Calculated properties

crystal & space group & functional & result \\
\hline
Sc6AgAl3 & P21/m & r²SCAN & average Bader volume of Sc 13.8 Å3; average Bader volume of Ag 31.6 Å3; average Bader volume of Al 30.4 Å3 \\
EuReH$_{9}$ & Cmcm, #63 & r²SCAN & magnitude of the Re quadrupole coupling constant 100 MHz; highest-frequency Re NQR line 29.3 MHz \\
Y$_{2}$CoIn$_{8}$ & P4/mmm, #123 & r²SCAN & elastic shear modulus 35.6 GPa; E-modulus 90.3 GPa; negative ratio of transverse to axial strain 0.27; density ρ 7.61 g/cm3; bulk modulus 65.4 GPa; universal anisotropy factor A$_{U}$ 0.09 \\
K$_{5}$NbO$_{4}$Cl$_{2}$ & Amm2, #38 & r²SCAN & formation enthalpy -2.29 eV per atom \\
LaTaN$_{3}$ & P1, #1 & r²SCAN & energy separation ΔE to the next valence band 0.31 eV \\
Ti3MnIr4 & P4/mmm & r²SCAN & nearest-neighbour bond length d(Ti–Ir) 2.67 angstrom; nearest-neighbour bond length d(Mn–Ir) 2.69 angstrom \\
YAu$_{2}$Te$_{3}$ & C2/m, #12 & r2SCAN+rVV10 & total DOS at the Fermi energy calculated with SOC 0.38 per eV per atom \\
CuFe$_{5}$O$_{8}$ & F-43m, #216 & r2SCAN+U & energy above hull (E$_{hull}$) 56 meV/atom; density ρ 5.21 g/cm3 \\
YPd$_{3}$ & I4/mmm, #139 & r²SCAN & mean net atomic charge of Y from Bader analysis 1.74 e; mean net atomic charge of Pd from Bader analysis -0.58 e \\
Cd(NO$_{3}$)$_{2}$·4H$_{2}$O & Fdd2, #43 & r2SCAN+rVV10 & V/N 9.1 Å³/atom \\
BiAlGeO$_{5}$ & Pbam, #55 & r²SCAN & bulk elastic modulus 178 GPa \\
Sr$_{4}$ZnGa & P-1, #2 & r²SCAN & distance between nearest zinc atoms 2.62 angstrom; nearest-neighbour bond length d(Sr–Ga) 3.23 angstrom \\
SrCaCuGa & Amm2, #38 & r²SCAN & elastic tensor component C$_{11}$ 56.2 GPa; elastic tensor component C$_{12}$ 27.0 GPa; elastic tensor component C$_{13}$ 29.7 GPa; elastic tensor component C$_{22}$ 50.7 GPa; elastic tensor component C$_{23}$ 25.0 GPa; elastic tensor component C$_{33}$ 51.2 GPa \\
La$_{2}$CoHfO$_{6}$ & P2$_{1}$/c, #14 & r2SCAN+U & elastic tensor component C$_{46}$ 4.3 GPa \\
HfTiIr$_{2}$As$_{2}$ & Pm, #6 & r²SCAN & per-atom electron population of the occupied Hf(5d) states 3.0; centre of gravity of the occupied Hf 5d states with respect to the top of the valence band -2.76 eV; per-atom electron population of the occupied Ti(3d) states 2.8; centre of gravity of the occupied Ti 3d states with respect to the top of the valence band -1.92 eV; per-atom electron population of the occupied Ir(5d) states 8.0; centre of gravity of the occupied Ir 5d states with respect to the top of the valence band -3.09 eV \\
Hf$_{5}$Sb & C2/m, #12 & r²SCAN & real part of the dielectric function at 633 nm 0.91; Im(ε) at 633 nm 22 \\
Hf$_{4}$NbZn$_{3}$ & P4/mmm, #123 & r²SCAN & (ρλ)_max (worst transport axis) 35.9 ×10⁻¹⁶ Ω m² \\
YAg$_{2}$Zn$_{4}$ & I4/mmm, #139 & r²SCAN & V/N 17.1 Å³/atom \\
Ag$_{3}$SiSe$_{4}$ & Pmn2$_{1}$, #31 & r2SCAN+rVV10 & mean net atomic charge of Ag from Bader analysis 0.35 e; mean net atomic charge of Si from Bader analysis 2.19 e; mean net atomic charge of Se from Bader analysis -0.81 e \\
RbKAgAs & P2$_{1}$/m, #11 & r2SCAN+rVV10 & magnitude of the As quadrupole coupling constant 51.5 MHz; highest-frequency As NQR line 27.9 MHz \\
Co$_{2}$Ga$_{9}$ & P2$_{1}$/c, #14 & r²SCAN & formation enthalpy -0.11 eV per atom \\
CsRbIn$_{2}$Pb$_{2}$ & P4mm, #99 & r²SCAN & bulk elastic modulus 15 GPa \\
Tl$_{2}$CoCr$_{2}$Se$_{6}$ & C2/m, #12 & r²SCAN & per-atom electron population of the occupied Tl(6s) states 1.8; occupied Tl 6s band centre relative to E$_{F}$ -5.12 eV; per-atom electron population of the occupied Tl(6p) states 1.0; per-atom electron population of the occupied Co(3d) states 7.7; occupied Co 3d band centre relative to E$_{F}$ -1.55 eV; per-atom electron population of the occupied Cr(3d) states 4.7 \\
Na2AlSi3O8(OH) & P-1 & r²SCAN & average Bader volume of Na 9.1 Å3; average Bader volume of Al 3.5 Å3; average Bader volume of H 1.3 Å3; average Bader volume of Si 2.8 Å3; average Bader volume of O 18.2 Å3 \\